Computed values

bare monoclinic ZrO2(-111), Zr atom (bonded to 3 N, H and 5 C, and to O of the surface) of intact adsorbed ZrCp(NMe2)3, coverage 0.75 per nm² / PBEsol ΔSCF on r2SCAN+rVV10 geometries (remark: its lab check passed, but had no case like this; its calibration, in a metal, may not carry over; less sure for a transition metal in a compound) / E_B(Zr 3d5/2) (adsorbate-free surface E_vac = 0, calibrated to one experimental line) 186.53 eV